{"compound": "subsurface interstitial H under the Si-terminated ZrSi2(021) surface", "system": "axes c < a < b, the most weakly bound atom of an adsorbed layer of 9.8 H atoms/nm² (6 per cell), with the others left on the surface, most stable site up to 2.58 Å deep", "method": "rev-vdW-DF2", "height of H relative to the top atomic plane of the clean surface [Å]": -2.93, "nearest-neighbor H–Si distance [Å]": 1.80, "nearest-neighbor H–Zr distance [Å]": 1.98, "distance d_H–H to the nearest neighbouring H of the overlayer [Å]": 4.03, "H Bader charge [e]": -0.55}
{"compound": "cleavage of Ni(CH2CHCH2)2* into Ni(CH2CHCH2)(CH2CCH2)* + H* on a NiSi2(111) slab terminated by Si and pre-covered by 2.6 N(CH3)2 per nm²", "system": "cell cross-section 1.15 nm^2", "method": "harmonic transition-state theory on RPBE//rev-vdW-DF2", "remark": "the barrier may be too low, as DFT didn't follow the whole path; may be too fast, as any rise to the separated fragments isn't counted", "log10 of the reactive uptake coefficient at 300 °C, excluding site blocking by the layer": -18.7}
{"compound": "tetragonal HfO2:La,Mo (P42/nmc, 12.5% La and 6.25% Mo relative to all cations)", "system": "zero stress, one Hf26La4Mo2O64 special quasirandom structure (SQS)", "method": "r2SCAN+rVV10", "remark": "this method missed its lab check; the tetragonal cell is distorted, and is tetragonal only on average", "average clamped static dielectric constant": 33.1, "smallest principal value of ε_r^S (static)": 22.4, "intermediate principal clamped static permittivity ε^S": 33.3, "largest principal static relative permittivity ε^S": 43.7}
{"compound": "GaSb (F-43m) with Bi on 3.12% of the Sb sites (5.5×10²⁰ cm⁻³)", "system": "periodic array of neutral dopants, at the undoped r2SCAN+rVV10 lattice, no spin-orbit coupling", "method": "LAK on r2SCAN geometries", "remark": "not checked against measurements", "number of itinerant carriers in the host bands per dopant": 0.00}
{"compound": "reaction SiH3N(CH3)2* → SiH2N(CH3)2* + H* on Si-terminated CoSi2(111) precovered with 2.7 Me-amd per nm²", "system": "1.49 nm² cell, Me-amd: N,N'-dimethylacetamidinate", "method": "harmonic transition-state theory on r2SCAN+rVV10//rev-vdW-DF2", "remark": "the same calculation in rev-vdW-DF2 missed its lab check on clean surfaces' barriers; an adsorbed state may be short-lived; the layer has a lower arrangement that the search missed; may be too fast, as any rise to the separated fragments isn't counted", "log10 of the forward rate coefficient in s⁻¹ at 200 °C": 5.6, "log10 of the forward rate coefficient in s⁻¹ at 300 °C": 6.6, "log10 of the forward rate coefficient in s⁻¹ at 400 °C": 7.3}
{"compound": "4H-carborundum", "system": "P–vacancy complex (P_Si–Va_Si), 4H polytype, charge -2, C1 but nearly Cs symmetry, atom: the defect's P, with 4 C as neighbours", "method": "r2SCAN meta-GGA", "on-site IFC along the stiffest principal axis (rest of the lattice fixed) [eV/Å²]": 39.6, "intermediate principal value of the onsite force-constant tensor Φ_ii (all other atoms clamped) [eV/Å²]": 28.7, "on-site force constant along the softest direction (all other atoms fixed) [eV/Å²]": 25.0}
{"compound": "the gas-phase oxygen transfer Rh(EtCp) + N2O → RhO(EtCp) + N2", "method": "ωB97M-V//ωB97X-D3(BJ)", "remark": "this method missed its lab check on transition metals' reaction enthalpies", "ΔH_rxn at 298 K [kJ/mol]": -261.1, "ΔG of reaction at 100 °C and 1 bar [kJ/mol]": -253.4, "ΔG of reaction at 200 °C and 1 bar [kJ/mol]": -251.1, "ΔG of reaction at 300 °C and 1 bar [kJ/mol]": -248.8, "ΔG of reaction at 400 °C and 1 bar [kJ/mol]": -246.4}
{"compound": "excess carbon atom in a-TaN", "system": "averaged over cells, tunneling neglected", "method": "r2SCAN + harmonic transition-state theory", "remark": "not checked against measurements; a most stable site has a host atom moved to another place, and a lower one may have been missed; an unconverged hop may be higher; leaves out a cell with no converged saddle; for H in metallic glasses such barriers are mostly above the measured ones; a learned potential made the glass; may be off by several orders of magnitude", "log₁₀ D (D in m²/s) at 25 °C": -78.6, "log₁₀ D (D in m²/s) at 100 °C": -64.1, "log₁₀ D (D in m²/s) at 400 °C": -38.4}